DFT results

Q: What does DFT (r2SCAN) give for tetragonal silver indium telluride (AgInTe₂) (space group I4̄2d, tetragonal)?
A: The formation energy is -0.38 eV per atom.
As measured, it has a formation enthalpy of -123 kJ/mol.

Q: What does DFT (PBE) give for cubic Ti-Fe compound Ti₃Fe₅ (space group Im3̄m, cubic) (remark: doubtful: it includes the strain energy of another functional's geometry)?
A: The formation energy is -0.27 eV per atom.

Q: What does DFT (PBE) give for AlIn2GaO6 (space group R3)?
A: The formation energy is -1.94 eV per atom.

Task: estimate the DFT (r2SCAN) result for rhombohedral LaY₃Zr₄O₁₄ (lanthanum yttrium zirconium oxide) (space group R3̄m, rhombohedral).
Answer: formation energy -3.85 eV per atom

Q: What does MACE-MPA-0 (machine-learned potential) give for an isolated sheet of monoclinic ReS₆Se₂W₃ (space group Cm, monoclinic) (1 layer) (remark: doubtful: it includes the strain energy of another functional's geometry)?
A: The formation energy is -0.64 eV per atom.

Q: What does DFT (r2SCAN) give for CaZrCo4Si4 (space group C2/m) (remark: doubtful: it includes the strain energy of another functional's geometry)?
A: The formation energy is -0.64 eV per atom.

Q: What does MACE-MPA-0 (machine-learned potential) give for a sheet of In6Ga2Se6TeS?
A: The formation energy is -0.52 eV per atom.

Task: estimate the LAK result for Ta3NbC4 (space group Pm-3m).
Answer: formation energy -0.66 eV per atom

Q: What does DFT (PBEsol) give for tetragonal AgBr₅ClInRb₂ (space group I4mm, tetragonal)?
A: The formation energy is -1.26 eV per atom.

Task: estimate the revPBE result for hexagonal Ca-Cu-Pt compound CaCu₄Pt (space group P6̄m2, hexagonal).
Answer: formation energy -0.30 eV per atom

Task: estimate the DFT-LDA result for HfZr2N3 (space group I4/mmm) (remark: doubtful: it includes the strain energy of another functional's geometry).
Answer: formation energy -2.16 eV per atom

Q: What does PW91 give for orthorhombic O₄PbSi (space group Pmn2₁, orthorhombic) (remark: doubtful: it includes the strain energy of another functional's geometry)?
A: The formation energy is -1.50 eV per atom.

Task: estimate the WC result for trigonal O₈Si₃Ti (space group P3m1, trigonal) (remark: doubtful: it includes the strain energy of another functional's geometry).
Answer: formation energy -2.80 eV per atom

Q: What does SCAN give for trigonal Ta₃Mo₃Al₂C₄ (tantalum molybdenum aluminum carbide) (space group P3m1, trigonal) (remark: doubtful: it includes the strain energy of another functional's geometry)?
A: The formation energy is -0.39 eV per atom.

Task: estimate the DFT (PBE) result for a sheet of Si5GeAs3P3.
Answer: formation energy -0.10 eV per atom

Task: estimate the DFT (PBEsol) result for monoclinic B₄Be₅MgO₁₂ (space group P2/m, monoclinic).
Answer: formation energy -2.45 eV per atom